Computed values

Calculations on Si(Sb) (site 1 of 5) in ordered Ga0.8Al0.2Sb (space group Cm) (1 out of 15) with DFT-r2SCAN yield an a-axis length of 14.33 Å, a lattice parameter b of 4.325 Å, a c-axis lattice parameter of 10.55 Å, an average distance from the dopant site to its 4 nearest neighbors of 2.433 Å and a ΔV/V (per-atom volumes) of -1.955 %.
Calculations on Hf2Ti4C3N3 (space group Cm) with DFT-PBEsol yield an electronic DOS in a window of about ±0.4 eV centered on the Fermi energy of 0.292 states/eV per atom.
With DFT-r2SCAN, we obtain for Sb(Ge) in Mn2IrGe (space group F-43m) (with 25% antimony) an electronic DOS in a window of about ±0.4 eV centered on the Fermi energy of 0.802 states/eV per atom, an electron spin polarization in an energy window around EF of -38.18 %, a net spin magnetization integrated over the cell of 28.08 Bohr magnetons and a highest spin moment of any atom of 3.514 Bohr magnetons.
Calculations on Al2Cu (10-10) (space group P-3m1) (12.3 Å thick film) with PET-OMat-S (machine-learned potential) yield a γ_surf of 1.01 J/m².
Calculations on B3C6P2N (space group P1) with DFT-PBEsol yield a mean P–neighbor distance (4 nearest neighbors) of 1.818 Å.
With DFT-PBE, we obtain for In4As3N (space group P-43m) an electronic DOS in a window of about ±0.4 eV centered on the Fermi energy of 0.138 states/eV per atom and an enthalpy of mixing ΔH_mix from the F-43m end members InN and InAs of 125.8 meV/atom.
With DFT (LDA), we obtain for wurtzite MgTe (10-10) (4.0 Å thick film) a CBM depth below vacuum of 3.36 eV.
With DFT-PBEsol, we obtain for B substituting for C (next to 3 Ge and 1 Si) in GeSi3C (space group P1) (1 in 6) an a-axis length of 3.494 Å, a lattice parameter b of 5.175 Å, a c-axis lattice parameter of 9.509 Å, an average distance from the dopant site to its 4 nearest neighbors of 2.055 Å and a ΔV/V (per-atom volumes) of 0.590 %.
With HSE06@PBE, we obtain for ordered Sn0.25Ge0.25Si0.5O2 (space group Imm2) a calculated bandgap of 4.64 eV.
Calculations on GeBi2Se2Te2 (space group R3m) with r2SCAN+rVV10 (remark: doubtful: it includes the strain energy of another functional's geometry) yield an enthalpy of formation of -0.28 eV per atom.
Calculations on BiSbSeTe2 (space group P21/m) with DFT-PBE (remark: doubtful: it includes the strain energy of another functional's geometry) yield an enthalpy of formation of -0.21 eV per atom.
With PBE+D3(BJ), we obtain for ordered SnS1.5Se0.5 (space group P3m1) an a-axis length of 3.709 Å and a c-axis lattice parameter of 11.72 Å.
Calculations on Vac(Nb)⁰ in NbS2Cl2 (space group C2/m) (supercell size: 30 atoms, reference: pure elements) with PET-OMat-S+D3(BJ) (machine-learned potential) yield a formation enthalpy of 5.04 eV.
Calculations on TaSnSe4 (space group P2/m) with PBE+D3(BJ) yield a volume of 24.2 Å³/atom.
With SCAN, we obtain for ordered Ga0.8Al0.2P (100) (space group Imm2) (7.8 Å thick film) an IP of 5.75 eV.
Calculations on a film, in (11-20) orientation, of NiAs (~7 Å thick, outermost Ni replaced by Mn) with DFT-PBE yield an electronic DOS in a window of about ±0.2 eV centered on the Fermi energy of 0.737 states/eV per atom, an electron spin polarization in an energy window around EF of -16.33 % and a highest spin moment of any atom of 2.585 Bohr magnetons.
Calculations on ScZr2C3 (space group I4/mmm) with DFT (LDA) yield a volume of 12.3 Å³/atom.
With PBE+D3(BJ), we obtain for an ultrathin sheet of SnCuO2 (space group P4mm) (3 monolayers) a cleavage energy Ecl of 0.40 J/m².
With DFT-PBEsol, we obtain for a neutral F interstitial in HfZrGe2O8 (space group C2) (24-atom cell) (remark: doubtful: it relaxed to a cell whose proportions differ from the given one's by over 8%) a net spin magnetization integrated over the cell of 1 Bohr magnetons and a highest spin moment of any atom of 0.224 Bohr magnetons.
With SCAN, we obtain for the (0001) surface of SiSn (space group P-6m2) (20.9 Å film, hydrogen-capped) a CBM depth below vacuum of 4.05 eV.
Calculations on F(C) in hexagonal WC (1 out of 18) with DFT-PBEsol yield a substitution energy of 1.39 eV.
With HSE06@PBE, we obtain for Pb3SSeTe (space group I4mm) a calculated bandgap of 0.47 eV.
Calculations on InGaNAs (11-20) (space group P3m1) (5.6 Å thick film) with DFT-r2SCAN yield an avg. NN distance rNN of 2.074 Å, a film thickness (nucleus to nucleus) of 4.566 Å and a minimum interatomic distance of 1.842 Å.
Calculations on Cd(In) in KInTe2 (space group I4/mcm) (1 out of 8) with PET-OMat-S (machine-learned potential) yield a substitution energy of 0.43 eV.
Calculations on a sheet of AuBr (space group P42/ncm) (3 layers) with SCAN yield a directionally averaged hole effective mass (harmonic mean) of 0.447 m_e.
Calculations on Nb3AlCN3 (space group Pmm2) with LDA (VWN) yield an electronic DOS in a window of about ±0.4 eV centered on the Fermi energy of 0.336 states/eV per atom.
With MS2, we obtain for wurtzite AlAs (11-20) (4.0 Å thick film) an IP of 5.93 eV. Experiment gives AlAs (F-43m) an ionisation energy of 6 eV.
With RPBE+D3, we obtain for N(C) (next to 4 Si) in GeSi3C3Sn (space group P3m1) (with 16.7% nitrogen) an electronic DOS in a window of about ±0.4 eV centered on the Fermi energy of 0.175 states/eV per atom.
With DFT-PBEsol, we obtain for Hf5C2N3 (space group I4/mmm) an a-axis length of 3.212 Å, a c-axis lattice parameter of 22.72 Å, a volumetric mass density of 13.58 g/cm^3, an avg. NN distance rNN of 2.260 Å and a minimum interatomic distance of 2.248 Å.
Calculations on Ga(In)⁰ (site 2 of 2) in InGaAlP3 (space group P3m1) (supercell size: 36 atoms, reference: pure elements) with PET-OMat-S (machine-learned potential) yield a formation enthalpy of -0.55 eV.
Calculations on Vac(Pt)⁰ in MnPtSb (space group F-43m) (supercell size: 24 atoms, reference: pure elements) with WC (remark: doubtful: it includes the strain energy of another functional's geometry) yield a formation enthalpy of 1.92 eV.
Calculations on the (110) surface of PdNiSi2 (space group P4mm) (6.8 Å film) with DFT-PBEsol yield a γ_surf of 1.07 J/m².